Calculated properties

bare Si(001)-(2×1) surface, biaxial strain +1.5%, reaction SiHCl3(g) → SiHCl2* + Cl* (dissociative adsorption; the two halves go to the two atoms of one dimer) at whichever two nearby dimer atoms give the lowest path (bare Si and bare Si), 2.44 nm² slab cell
functional: transition-state theory on HSE06-D3(BJ)//r²SCAN+rVV10
remark: r2SCAN+rVV10 missed its lab check on barriers; a barrierless path may exist
log10 of the rate coefficient in s⁻¹ for crossing the barrier out of the adsorbed state at 800 °C: 11.4
log10 of the rate coefficient in s⁻¹ for crossing the barrier out of the adsorbed state at 1000 °C: 11.5

amorphous Al2O3 with 7.2 OH per nm², bis(ethylbenzene)molybdenum adsorbed on a full inhibitor layer of acetylacetone (enol) (bound by Hacac + OH* → C5H7O2* + H2O; 3.6 per nm²), 1.11 nm² cell, gas at 10 Pa
functional: transition-state theory on HSE06-D3(BJ)//r²SCAN+rVV10
remark: not checked against measurements; crowded by its periodic images; one patch of a glass that a learned potential made; the slab has a lower form; with estimated vibrations
log10 of the equilibrium fractional coverage by the intact molecule at 250 °C, ignoring reactions: -6.9

the gas-phase ion-pair formation e⁻ + Sc(NH2)2 → Sc(NH2)⁺ + NH2⁻ + e⁻
functional: B2GP-PLYP-D3(BJ)//ωB97X-D3(BJ)
remark: not checked against measurements
thermochemical reaction threshold ΔE(0 K): 9.49 eV

monoclinic HfO$_2$ (space group P2$_1$/c), interstitial F, net spin moment: 2 μB for charge +1, 1 μB for charge 0, metastable defect configuration for charge +1
functional: DD-r²SCAN + one-dimensional multiphonon theory with HSE06 coupling
remark: the same atoms are lower as another defect; the host also self-traps holes; from an extrapolated curve; near or past the s-wave limit, so it only shows fast capture; such values missed their lab check badly, and real capture can be far faster
direct multiphonon-emission cross section for valence-band hole capture at room temperature, q = 0: 3.8e-14 cm²

SiH$_4$ on clean Co(0001), coverage 1.19 per nm², reacted: split into SiH3 (on Co) and H (on Co), 1 Si-H bond opened
functional: RPBE
remark: the same calculation in r2SCAN+rVV10 missed its lab check
reactive adsorption energy relative to the gas-phase molecule (negative = exothermic): -1.33 eV

O-site H (H_O) in a low-density amorphous InGaZnO$_4$ model (4.75 g/cm³)
functional: r2SCAN meta-GGA
remark: a learned potential made the glass; not checked against measurements
site-to-site variation (standard deviation) of the reaction energy per H, vacancy (q = 0) filled from H$_2$ gas to give the filled vacancy (q = +1), Fermi level at CBM: 0.45 eV
site-to-site variation (standard deviation) of the reaction energy per H, vacancy (q = +2) filled from H$_2$ gas to give the filled vacancy (q = +1), Fermi level at CBM: 0.42 eV

bare TiN(100), reaction ZrCl4 → ZrCl3* + Cl* (dissociative adsorption), 1.16 nm² cell
functional: transition-state theory on rev-vdW-DF2//r²SCAN+rVV10
remark: r2SCAN+rVV10 missed its lab check on barriers
log10 of the rate coefficient in s⁻¹ for crossing the barrier out of the adsorbed state at 100 °C: -5.8
log10 of the rate coefficient in s⁻¹ for crossing the barrier out of the adsorbed state at 200 °C: -1.8
log10 of the rate coefficient in s⁻¹ for crossing the barrier out of the adsorbed state at 300 °C: 0.9
log10 of the rate coefficient in s⁻¹ for crossing the barrier out of the adsorbed state at 400 °C: 2.7

α-cristobalite SiO$_2$ (101) with a trimethylsiloxy grafting density of 2.4 nm⁻² and a surface OH density of 2.4 nm⁻², C atom (in a molecule with no bond to the surface; bonded to 3 H and C; 3.3 Å above the adsorbate-free surface's top heavy atom) of intact adsorbed acetylacetone (enol), areal coverage of 0.61 per square nanometer
functional: HSE06 ΔSCF on r²SCAN+rVV10 geometries
remark: its lab check passed, but had no case like this; one of several forms of this termination; at best metastable, as a reacted form is lower
C 1s BE (vs. E$_{vac}$ of the adsorbate-free surface, one-point calibration to experiment): 291.12 eV